Calculated properties

With GGA-PBE, we obtain for Na3BrI2 (space group P-3m1, trigonal) a volume per atom of 32.3 Å^3/atom. Calculations on hcp Mn (space group P63/mmc) (at 6 GPa) with GGA-PBEsol yield a D_calc of 9.011 g cm⁻³, a mean nearest-neighbor separation of 2.420 angstrom and a minimum nearest-neighbour distance for Mn of 2.420 angstrom. When Mn (alpha, I-43m) at ambient pressure is measured, the density is 7.44 g/cm³ (293 K). With r²SCAN, we obtain for LiCa3MgB3N6 (space group R-3m, rhombohedral) (remark: without LO-TO splitting) a top zone-centre optical mode of 1791 cm⁻¹. Calculations on NiNbO4 (space group P2/c, monoclinic) with r²SCAN yield a magnetic moment per atom of 0.17 μ_B/atom. Calculations on a 2D form of Sb2S3 with PW91 yield an E_vac − E_CBM of 5.26 eV. Calculations on HfCr2Ta3N6 (space group Pmm2) with r²SCAN yield a computed E_gap of 0.00 eV. Calculations on HfZr6TiN8 (space group P2/m, monoclinic) with GGA-PBEsol yield an enthalpy of formation of -1.95 eV atom⁻¹. With GGA-PBEsol, we obtain for ordered Sc0.5Al0.5N (space group R3m, rhombohedral) (+1.5% isotropic strain within the (10-10) plane) a volume per atom of 12.5 Å^3/atom.